Simulation summary

Al2Ru3B2 (Cmmm, orthorhombic) / r2SCAN / net spin moment 0.00 Bohr magnetons per atom